With PBEsol, we obtain for a neutral Hg antisite on the Zr site in HgZrS₂ [R3̄m, rhombohedral] (28-atom supercell) an avg. 1NN radial relaxation around the defect (+ outward, − inward) of 0.192 Å and a maximum atomic displacement in the host lattice of 3.321 Å.

With r2SCAN, we obtain for a neutral As vacancy (site 8 of 8) in AlIn₇As₈ [R3m, rhombohedral] (48-atom supercell) an avg. 1NN radial relaxation around the defect (+ outward, − inward) of -0.063 Å and a maximum atomic displacement in the host lattice of 0.893 Å.

Calculations on a neutral Bi antisite on the Sc site (site 2 of 2) in BiSc₂Te [R3m, rhombohedral] (28-atom supercell) with r2SCAN yield an avg. 1NN radial relaxation around the defect (+ outward, − inward) of 0.124 Å and a maximum atomic displacement in the host lattice of 0.192 Å.

Calculations on a neutral Si-on-Pt antisite (next to 4 Si) in Sc3Pt7Si4 [P-1] (28-atom cell) with r2SCAN yield an avg. 1NN radial relaxation around the defect (+ outward, − inward) of 0.073 Å and a maximum atomic displacement in the host lattice of 0.300 Å.

With r2SCAN, we obtain for a neutral Te vacancy (site 3 of 4) in Al₂Zn₃Te₆ [R3, rhombohedral] (33-atom supercell) an avg. 1NN radial relaxation around the defect (+ outward, − inward) of -0.573 Å and a maximum atomic displacement in the host lattice of 0.600 Å.

With PBEsol, we obtain for a neutral Rb vacancy (site 1 of 2) in SnPbZn₂Rb₄ [Amm2, orthorhombic] (32-atom supercell) an avg. 1NN radial relaxation around the defect (+ outward, − inward) of -0.054 Å and a maximum atomic displacement in the host lattice of 0.840 Å.

With PBEsol, we obtain for a neutral In vacancy in L21 InCu₂Ce (32-atom supercell) an avg. 1NN radial relaxation around the defect (+ outward, − inward) of 0.080 Å and a maximum atomic displacement in the host lattice of 0.080 Å.

With r2SCAN, we obtain for a neutral Ta vacancy (site 2 of 3) in Mo₆Ta₅Zr [C2/m, monoclinic] (24-atom supercell) an avg. 1NN radial relaxation around the defect (+ outward, − inward) of -0.067 Å and a maximum atomic displacement in the host lattice of 0.077 Å.